Calculated properties

Ga2Hg3O6 (R-3c)
functional: HSE06
density: 6.592 g/cm³
mean distance to the nearest neighbour: 1.836 Å
lattice constant a: 9.844 Å
lattice constant c: 15.08 Å
mean distance from the Hg site to its 10 nearest neighbours: 3.040 Å

HfPtSnTe6 (Cm)
functional: MACE-MPA-0 (machine-learned potential)
volume: 31.2 Å³ per atom

ordered Ca2PCl0.5I0.5 (R-3m)
functional: HSE06
theoretical band gap: 2.39 eV

C2N2O6S2 (C2/c), at a pressure of 6 GPa
functional: r2SCAN+D4+SOC
remark: doubtful
hole mass (harmonic mean over directions): 4.580 m_e

SrCaO2 (R-3m)
functional: HSE06
volume: 15.5 Å³ per atom

Mg2O4SnZn (P2/m), at a pressure of 8 GPa
functional: M06-SX
theoretical smallest direct gap: 2.152 eV

In2O6SnSr (R-3), biaxially strained by +0.5% in the (0001) plane
functional: PBEsol
theoretical smallest direct gap: 2.338 eV

Ag4Ga3MgSr2 (P-4m2)
functional: PET-OMAD-S (machine-learned potential)
elastic constant C44: 25.27 GPa
Poisson's ratio (Hill average): 0.353
longitudinal speed of sound in a polycrystal: 3.537 km/s
transverse speed of sound in a polycrystal: 1.686 km/s
elastic Debye temperature: 202.3 K

Ru5Pt4 (I4/mmm), +3% uniaxial strain along [110]
functional: LDA
theoretical band gap: 0.00 eV

Au2CdSe4Si (I-42m)
functional: PBEsol
remark: without LO-TO splitting
highest zone-center phonon: 377 cm⁻¹

Li2CdMg (F-43m)
functional: PBEsol
density of states within about 0.2 eV of the Fermi level: 0.371 states/eV per atom
mean Fermi velocity: 9.385 10⁵ m/s
shear modulus (Hill average): 16.67 GPa
Young's modulus (Hill average): 42.70 GPa
elastic constant C11: 40.59 GPa
elastic constant C12: 28.33 GPa

BrCsO6Pd (P312), biaxially strained by +0.75% in the (11-20) plane
functional: PBEsol
energy relative to the unstrained cell: 0.475 meV/atom
mean in-plane stress, positive in tension: 0.718 GPa